Simulation summary

Calculations on orthorhombic potassium gallium hydride in Pnma with r2SCAN yield a volumetric mass density of 2.11 g cm⁻³ and a cohesive energy (E_coh) of 2.43 eV/atom.